DFT results

DFT-PBE gives ThCr2Si2-type CeIr2Si2 a shear modulus of elasticity of 108.6 GPa and a Young's modulus of elasticity of 268 GPa.

DFT-r2SCAN predicts that magnesium hafnium oxide (MgHfO2) (P6_3/mmc) has a shear modulus of elasticity of 148 GPa and a Young's modulus of elasticity of 355 GPa.

DFT-PBE gives thulium nickel silicide (TmNi2Si2) (I4/mmm) a shear modulus of elasticity of 69 GPa and a Young's modulus of elasticity of 179 GPa.

r2SCAN+rVV10 predicts that yttrium indium telluride (YInTe2) (R-3m) has a shear modulus of elasticity of 22.1 GPa and a Young's modulus of elasticity of 54 GPa.

DFT-r2SCAN gives C15 Laves phase CeIr2 a shear modulus of elasticity of 77.2 GPa and a Young's modulus of elasticity of 206 GPa.

r2SCAN+U predicts that rubidium protactinium tungsten oxide (Rb2PaWO6) (I4/mmm) has a shear modulus of elasticity of 84 GPa and a Young's modulus of elasticity of 212 GPa.

r2SCAN+rVV10 predicts that cesium potassium selenide (CsKSe) (F-43m) has a shear modulus of elasticity of 5 GPa and a Young's modulus of elasticity of 12 GPa.

DFT-r2SCAN predicts that rubidium barium gold oxide (RbBaAuO2) (Cmcm) has a shear modulus of elasticity of 23 GPa and a Young's modulus of elasticity of 61 GPa.

r2SCAN+U gives ε-titanium(II) oxide a shear modulus of elasticity of 134 GPa and a Young's modulus of elasticity of 326 GPa.

DFT-PBE predicts that GdCu4In intermetallic (F-43m) has a shear modulus of elasticity of 48.5 GPa and a Young's modulus of elasticity of 125 GPa.

DFT-r2SCAN predicts that NaBSe2 (Pmna) has a shear modulus of elasticity of 7 GPa and a Young's modulus of elasticity of 17 GPa.

DFT-r2SCAN gives yttrium cobalt silicide (YCo2Si2) (I4/mmm) a shear modulus of elasticity of 109 GPa and a Young's modulus of elasticity of 266 GPa.

r2SCAN+rVV10 predicts that Nb2Co2GaSb (I-42d) has a shear modulus of elasticity of 97 GPa and a Young's modulus of elasticity of 246 GPa.

r2SCAN+rVV10 gives Cs2HgFe(CN)6 (Fm-3m) (no spin) a shear modulus of elasticity of 4 GPa and a Young's modulus of elasticity of 11.7 GPa.

DFT-r2SCAN gives Yb3Mg2Ga (P-3m1) a shear modulus of elasticity of 21 GPa and a Young's modulus of elasticity of 54 GPa.

DFT-r2SCAN gives gadolinium vanadium ruthenium silicide (GdV2Ru4Si2) (P4/nmm) a shear modulus of elasticity of 103 GPa and a Young's modulus of elasticity of 262 GPa.

DFT-PBE gives TbPtZn (Pnma) a shear modulus of elasticity of 28.4 GPa and a Young's modulus of elasticity of 78 GPa.

DFT-r2SCAN gives Ti2NiAl3 intermetallic (Cmcm) a shear modulus of elasticity of 96 GPa and a Young's modulus of elasticity of 232 GPa.

DFT-r2SCAN predicts that lithium zirconium chloride (Li3Zr6Cl11) (P-3m1) has a shear modulus of elasticity of 30.5 GPa and a Young's modulus of elasticity of 75 GPa.

r2SCAN+rVV10 predicts that K3Au3Bi2 intermetallic (I-43m) has a shear modulus of elasticity of 9 GPa and a Young's modulus of elasticity of 25 GPa.

DFT-r2SCAN gives V2GaC (P63/mmc) a shear modulus of elasticity of 132 GPa and a Young's modulus of elasticity of 321 GPa.

DFT-PBE predicts that ZrCoGa (P-62m) has a shear modulus of elasticity of 62.3 GPa and a Young's modulus of elasticity of 164 GPa.

DFT-r2SCAN predicts that CrB-type YGe (Cmcm) has a shear modulus of elasticity of 60 GPa and a Young's modulus of elasticity of 145 GPa.

DFT-r2SCAN predicts that CaHg2 (P6/mmm) has a shear modulus of elasticity of 20 GPa and a Young's modulus of elasticity of 53 GPa.

DFT-r2SCAN gives protactinium scandium carbide (PaScC2) (I4_1/amd) a shear modulus of elasticity of 87.7 GPa and a Young's modulus of elasticity of 223 GPa.

DFT-r2SCAN gives gadolinium niobium molybdenum hydride (GdNb2Mo3H4) (P4/mmm) a shear modulus of elasticity of 72 GPa and a Young's modulus of elasticity of 190 GPa.

r2SCAN+rVV10 gives strontium beryllium nitride (SrBe2N2) (P-3m1) a shear modulus of elasticity of 116 GPa and a Young's modulus of elasticity of 275 GPa.

DFT-r2SCAN gives EuRe2Al4 (I4/mmm) a shear modulus of elasticity of 90 GPa and a Young's modulus of elasticity of 226 GPa.

DFT-r2SCAN predicts that CeOs2B2 (Fddd) (no spin) has a shear modulus of elasticity of 61 GPa and a Young's modulus of elasticity of 166 GPa.

DFT-r2SCAN predicts that CaAl4 intermetallic (I4/mmm) has a shear modulus of elasticity of 27 GPa and a Young's modulus of elasticity of 71 GPa.

DFT-r2SCAN gives caustic soda (Cmcm) a shear modulus of elasticity of 28 GPa and a Young's modulus of elasticity of 68 GPa.

DFT-PBE predicts that MnCr2O6 (P42/mnm) has a shear modulus of elasticity of 112 GPa and a Young's modulus of elasticity of 289 GPa.